DFT results

| formula | symmetry | case | method | remark | result |
|---|---|---|---|---|---|
| NaO₂Cl | C2/c | +1% uniaxial strain along [001] | HSE | - | theoretical band-gap energy 4.29 eV |
| L12 CrNi₃ | - | - | LAK | - | DOS within ~0.2 eV of EF 0.980 states/eV per atom; avg. Fermi velocity vF 2.304 10⁵ m/s; spin polarisation of the electronic states near the Fermi level 51.47 %; maximum local spin moment 2.765 μ_B |
| VMo | Fd-3m | - | HSE | - | bulk modulus K 250 GPa |
| TiCu₂Sn | P4/mmm | - | HSE | - | ΔEf -0.14 eV per atom |
| Ca₂BiNbO₆ | C2/m | - | HLE17 | - | hole effective mass (harmonic mean over directions) 0.617 m_e |
| BaSrPt2Ge6 | Amm2 | - | HSE | - | theoretical band-gap energy 0.00 eV |
| BeHgS₂ | Pmc2₁ | - | r²SCANh | - | theoretical band-gap energy 2.13 eV |
| HfMnCu3Zn | R3m | - | MACE-MPA-0 (machine-learned potential) | not the ground state | Debye temperature (elastic) 314.4 K |
| Ca₅VO₆ | C2/m | +2% uniaxial strain along [010] | r²SCANh | not the ground state | maximum local spin moment 2.451 μ_B; strain energy per atom 3.217 meV atom⁻¹; axial stress under uniaxial loading (tensile positive) 3.947 GPa |
| Zr₂MoAg | P4/mmm | - | MACE-MPA-0 (machine-learned potential) | - | modulus of rigidity (Hill average) 35.42 GPa; polycrystalline Young's modulus (Hill) 96.73 GPa; elastic stiffness coefficient c11 189.4 GPa; elastic stiffness coefficient c12 95.80 GPa; elastic stiffness coefficient c13 93.58 GPa; elastic stiffness coefficient c33 145.9 GPa |
| Ga₃AlSbP₂N | Pmm2 | - | r²SCAN+SOC | - | volume 19.0 Å³/atom |
| HfMoSe₄ | C2/m | - | rVV10 | - | DOS within ~0.2 eV of EF 0.592 states/eV per atom; spin polarisation of the electronic states near the Fermi level 6.17 %; maximum local spin moment 0.711 μ_B |
| SnMoS4 | Cm | +1.5% biaxial strain in the (100) plane | rVV10 | without LO-TO splitting | maximum zone-center phonon frequency (no LO-TO splitting) 353 1/cm |
| Cs2Cd2SPo2 | C2/m | - | mBEEF | doubtful: it includes the strain energy of another functional's geometry | ΔEf -0.83 eV per atom |
| tetragonal molybdenum dioxide | - | - | r²SCAN | - | theoretical band-gap energy 0.00 eV |
| zinc sulfide (ZnS) | P6₃mc | +1% biaxial strain in the (0001) plane | r²SCAN+D3(BJ) | - | strain energy per atom 1.966 meV atom⁻¹; average in-plane normal stress (+ tensile, − compressive) 1.614 GPa |